Simulation summary

| Formula | Space group | System | Method | Remark | Apparent carrier conc. n_Hall at 295 K (from magnitude of avg. R_H) [×10²² cm⁻³] | μ_H/λ at 295 K (mean free path λ in nm) [cm²/Vs] |
|---|---|---|---|---|---|---|
| Al9Co2 | No. 14 | crystal structure from r²SCAN, cell edges a, b, c in order of increasing length | HSE06 + Boltzmann transport with a constant mean free path | the same calculation in r2SCAN missed its lab check; so anisotropic that a polycrystal's value can lie far from the mean | 1.44 | 1.58 |